When Ni substituting for Si at the coincidence interface of Si-terminated NiSi2(111) with O-terminated α-quartz SiO2(0001) (one antisite atom per 0.88 nm², matched at 7:4 surface cells, rotated by 19.1°, SiO2 strained by 2.4% and 2.4%) is calculated with r2SCAN (remark: not checked against measurements; an idealized interface, with no sites tried inside the SiO2; the partner has distorted; a lower, rearranged form isn't counted; the conductor would break within itself first; the bare oxygen-rich face may have a lower form), the free-surface segregation energy of an antisite atom from a substitutional site in bulk NiSi2 to the NiSi2 fracture surface (negative if bound) is 0.11 eV.